First-principles data

crystal & system & method & remark & result \\
\hline
a-SiO2 surface at a coverage of 4.1 OH/nm² & band of the symmetric C-H stretch of CH3 bonded to Si (2 modes per cell) at the reacting site after the step O-H* + SiMe3(NC4H8) → O-SiMe2(NC4H8)* + CH4, 1.5 nm² cell & r2SCAN+rVV10 & such values missed their lab check in r2SCAN+rVV10; one small patch, and a learned potential made the glass; the product may have lower forms & intensity-weighted mean harmonic frequency 3021 cm⁻¹; 0→1 transition wavenumber (Morse oscillator estimate) 2895 cm⁻¹; harmonic wavenumber ν̃ of the deuterated analogue (D instead of H) 2171 cm⁻¹ \\
adsorbate-free Ru(0001) & band of the O-C stretch of CH3 bonded to O (one mode per cell) at the reacting site before the step OMe* → O* + CH3* (earlier: OMe is adsorbed alone), 1.0 nm² cell & DFT-PBEsol & such values missed their lab check in r2SCAN+rVV10 & ν̃_harm 1004 cm⁻¹ \\
clean Si(001)-2×1 & band of the wag of NH2 bonded to Ge (mixed with the Ge-N stretch of NH2 bonded to Ge; one mode per cell) at the reacting site after the step NH3(g) → NH2* + H* (at neighbouring atoms of two dimers in one row (bare Ge and bare Ge)), 2.4 nm² cell & DFT-PBEsol & the product may have lower forms & ν̃_harm 658 cm⁻¹ \\
adsorbate-free Mo(110) & band of the antisymmetric deformation of CH3 bonded to N (the higher in wavenumber of 2 such; 2 modes per cell) at the reacting site before the step NMe2* + H* → HNMe2 (earlier: HNMe2 dissociates at a bond to H), 1.1 nm² cell & rev-vdW-DF2 & such values missed their lab check in r2SCAN+rVV10 & intensity-weighted mean harmonic frequency 1431 cm⁻¹ \\
clean (-111) facet of m-HfO2 & band of the antisymmetric Si-C stretch of CH3 bonded to Si (mixed with the rock of CH3 bonded to Si; 2 modes per cell) at the reacting site after the step SiMe3(NMe2) → SiMe3* + NMe2*, 1.3 nm² cell & r2SCAN+rVV10 & such values missed their lab check in r2SCAN+rVV10; the product may have lower forms & intensity-weighted mean harmonic frequency 683 cm⁻¹; harmonic wavenumber ν̃ of the deuterated analogue (D instead of H) 558 cm⁻¹ \\
a-Si3N4 with 4.3 NH2 sites/nm² and 4.3 NH sites/nm² & band of the antisymmetric N-H stretch of NH2 bonded to Si (the lower in wavenumber of 2 such; one mode per cell) at the reacting site before the step N-H* + HfCl4 → N-HfCl3* + HCl, 1.2 nm² cell & rev-vdW-DF2 & such values missed their lab check in r2SCAN+rVV10; one small patch, and a learned potential made the glass & ν̃_harm 3451 cm⁻¹ \\